{"formula": "BaPoO3", "sg": "No. 74", "xc": "r2SCANh", "ΔE_f [eV/atom]": -1.9}
{"formula": "La2BN3", "sg": "No. 59", "xc": "r²SCAN", "calculated bandgap [eV]": 1.6}
{"formula": "Co3GaC", "sg": "Pm-3m", "xc": "r²SCAN", "ΔE_f [eV/atom]": 0.0}
{"formula": "GaSn3S7", "sg": "R-3", "xc": "r2SCAN+rVV10", "bulk modulus B [GPa]": 38}
{"formula": "AlZn4AuAgPd3", "sg": "No. 99", "xc": "r2SCAN+rVV10", "ΔE_f [eV/atom]": -0.5}
{"formula": "PtNiDyO4", "sg": "No. 2", "xc": "r2SCAN+U", "remark": "4f moments left out; the magnetic order is undecided", "maximum atomic magnetic moment μ_max [Bohr magnetons]": 1.09, "volume magnetization μ_0M [T]": 0.07, "absolute spin polarisation at the Fermi level [%]": 23}
{"formula": "SnMn2Ge", "sg": "No. 1", "xc": "r²SCAN", "remark": "the magnetic order is undecided", "magnetic moment per atom [μB/atom]": 1.6}
{"formula": "SnGa4NaSb3", "sg": "No. 215", "xc": "r2SCAN+rVV10", "ΔE_f [eV/atom]": -0.2}